DFT results

## Nb3 Te4 [P6_3/m, #176], (10-10) facet, slab: large
the study of adsorption in HSE06+D4 (starting from r²SCAN+rVV10's structures) results
HSE06-D4 adsorption energy of CO: -2.62 eV

## Bi1 Ga1 O3 [R3c, #161]
r²SCAN+rVV10 results
formation enthalpy: -1.72 eV atom⁻¹